Calculated properties

CdZn$_2$SSe$_2$ (I$\bar{4}$m2), neutral H$_\text{i}$, 30-atom cell, from the pure elements; PBEsol; E$_f$: 1.9 eV